CuP2U in No. 139, +1.5% biaxial strain in the (001) plane by HSE12s → calculated band gap 0.0 eV
GeTi3 in No. 223 by mBEEF → electronic DOS in a window of about ±0.2 eV centered on the Fermi energy 1.429 states/eV per atom